[DFT (LDA)] Ba2Bi2O2Te3 (C2/m), neutral Te interstitial, 27-atom cell, from the pure elements (remark: doubtful: it includes the strain energy of another functional's geometry): formation enthalpy = 1.44 eV
[DFT-r2SCAN] W2VB2 (P4/mbm, no. 127), vanadium-site hafnium, 1 in 6: density of states within about 0.4 eV of the Fermi energy = 0.413 states/eV per atom
[HSEsol] YNi2Sb2, (100) film, about 9 Å thick (on the ordered crystal's own axes), with Fe for the outermost Ni (remark: doubtful): work function Φ = 4.32 eV
[DFT-HSE06] CrCo5As (P4/mmm), neutral As vacancy, 28-atom cell: density of states within about 0.4 eV of the Fermi energy = 0.342 states/eV per atom, spin polarisation near the Fermi level = -26.48 %, net μ_spin per cell = 42.42 Bohr magnetons, maximum local spin moment = 2.118 Bohr magnetons
[DFT-HSE06] Sn3RuY(100) surface (I4mm, no. 107), 9.3 Å film (remark: doubtful: the cells may differ in a second way, such as a distortion that only some of them made, so their differences needn't come from the stated change): density of states within about 0.2 eV of the Fermi energy = 0.317 states/eV per atom
[r2SCAN+rVV10] Mo4Se3Te5 (Pm, no. 6), selenium-site bromine (site 1 of 3), 1 in 6: substitution energy E_sub = 0.84 eV
[DFT-PBEsol] AcZnPO (P4/nmm): lowest zone-center optical phonon frequency (negative if imaginary) = 64.92 cm^-1
[DFT-PBEsol] stannite Cu2CdSnS4 (I-42m), Mn substituting for Sn, 1 in 4: net μ_spin per cell = 3 Bohr magnetons, maximum local spin moment = 3.125 Bohr magnetons
[DFT-PBEsol] PdRhFe2 (P4/mmm, no. 123), palladium-site gold, 1 in 8: length of lattice vector a = 2.700 angstrom, unit-cell edge length c = 7.111 angstrom, average distance from the impurity site to the 12 nearest atoms = 2.690 angstrom, change in average atomic volume = 0.534 %
[DFT-PBEsol] NiCo2Ta (I-4m2, no. 119): volume per atom = 11.8 A^3/atom
[MACE-MPA-0 (machine-learned potential)] ZnAu3Sc2Mg2 (P-4m2, no. 115), neutral gold on the zinc site, 32-atom cell, from the pure elements: formation enthalpy = -0.85 eV
[r2SCAN+rVV10] Fe3LaB4O12 (R32, no. 155) (remark: not the ground state): maximum local spin moment = 4.093 Bohr magnetons